Computed values

Calculations on gold on the copper site (Au(Cu)) in tetragonal AgCuSc4 [P4/mmm] (1 in 4) with PBEsol yield a substitution energy of -1.17 eV. With PBEsol, we obtain for hexagonal Au2InSb [P-6m2] a bulk modulus B0 of 96 GPa. Calculations on the (110) surface of GdPdBi [F-43m] (4.7 Å film) with HSE06 (remark: doubtful: it includes the strain energy of another functional's geometry) yield a γ_surf of 1.00 J/m^2. Calculations on tetragonal LaRuSn3 [I4mm] with PET-OMat-S (machine-learned potential) yield a second-order elastic constant C44 of 19.71 GPa, a VRH Poisson's ratio of 0.350, a longitudinal sound velocity vl (polycrystalline) of 3.685 km s⁻¹, an isotropic aggregate VS of 1.769 km s⁻¹ and a Debye temperature ΘD from the average sound velocity of 200.6 K. With r2SCAN, we obtain for a neutral indium-on-copper antisite (In(Cu)) in tetragonal Cu4In2MgTi [P4/mmm] (32-atom cell) (remark: doubtful: the result may have an error that comes from the set-up or the analysis) a mean outward NN displacement Δr around the defect of 0.060 Å. Calculations on the neutral magnesium self-interstitial (Mg(i)) in monoclinic MgSSe7Zn7 [Cm] (32-atom cell) with PBEsol yield a calculated largest energy gap near the Fermi level of 0.757 eV and a calculated HOMO-LUMO energy gap ΔEHL of 0.288 eV. With HSE06, we obtain for the (110) surface of TaNb4CN4 [I4mm] (6.6 Å film) a calculated bandgap of 0.00 eV. With r2SCAN, we obtain for the (110) orthorhombic In3Zr5 surface [Fmmm] (12.7 Å film) a calculated bandgap of 0.00 eV. With HSE06, we obtain for monoclinic AlAsInP [Cm] a calculated bandgap of 1.94 eV. With vdW-DF3-opt2, we obtain for ruthenium on the iron site (Ru(Fe)) in tetragonal FeIr3La2P4 [P-4m2] (1 in 4) a density of states within about 0.4 eV of the Fermi energy of 0.508 states/eV per atom. Calculations on Gd substituting for Y in YB6 [Pm-3m] (1 in 8) with PBEsol yield a density of states within about 0.4 eV of the Fermi energy of 0.186 states/eV per atom, a spin polarisation of the electronic states near the Fermi level of -36.11 %, a net magnetic moment of the simulation cell (spin only) of 6.831 μ_B and a maximum site-projected spin moment of 6.770 μ_B. Calculations on the (100) surface of Y2Pd2Au [P4/mbm] (11.1 Å film) with r2SCAN yield an average distance from each atom to its closest neighbor of 2.831 Å, a separation of the film's two opposite outermost atomic planes of 10.31 Å and a min. internuclear distance of 2.703 Å. Calculations on the (001) orthorhombic CuF3Na surface [Pnma] (5.4 Å film) with HSE12s yield a maximum site-projected spin moment of 0.868 μ_B. Calculations on a neutral zirconium vacancy (V(Zr)) in tetragonal Pd6ScZr [P4/mmm] (32-atom cell, from the pure elements) with PBEsol (remark: doubtful) yield a ΔEf of 5.39 eV. With r2SCAN, we obtain for Hg4STe3 [P-4m2] a unit cell dimension a of 4.575 Å and a lattice constant c of 12.66 Å. With MS-PBEl, we obtain for hexagonal IrNpSn [P-62m] a density of states within about 0.4 eV of the Fermi energy of 1.008 states/eV per atom, a spin polarisation of the electronic states near the Fermi level of 69.39 % and a maximum site-projected spin moment of 3.247 μ_B.